Computed values

Neutral Va(Si) (next to 2 Si, 4 Ta and 2 Ti) in VTa₂TiSi₈ (space group C2) (36-atom supercell) was studied in r²SCAN, where its density of states within about 0.4 eV of the Fermi energy equals 0.380 states/eV per atom.
Within r²SCAN, neutral Y(Zn) in ZnFeY₂C (space group P4/mmm) (30-atom supercell) is found to have a density of states within about 0.4 eV of the Fermi energy of 0.542 states/eV per atom, a spin polarization P close to the Fermi level of -15.85 % and a largest on-site spin moment of 1.444 Bohr magnetons.